monoclinic MgSiAsP(1 1 0) (Cc, monoclinic) by r2SCAN -> γ_surf 0.99 J/m^2
tetragonal Fe2YSi2(0 0 1) (I4/mmm, tetragonal), nonmagnetic calculation by PBEsol -> γ_surf 1.93 J/m^2
monoclinic titanyl sulfate(0 1 1) (C2/c, monoclinic) by r2SCAN -> γ_surf 0.63 J/m^2
CuPS (Pnma), (011) surface by r2SCAN -> γ_surf 0.47 J/m^2
hexagonal BiTlPt2(20-21) (P-6m2, hexagonal) by r²SCAN+rVV10 -> γ_surf 1.14 J/m^2
orthorhombic AlPt4Fe3(0 0 1) (Pmmm, orthorhombic) by r2SCAN -> γ_surf 2.08 J/m^2
half-Heusler IrZrAs(3 3 1) by r2SCAN (remark: may be polar) -> γ_surf 1.90 J/m^2
orthorhombic TlKSe3(1 1 0) (Cmc21, orthorhombic) by r2SCAN -> γ_surf 0.20 J/m^2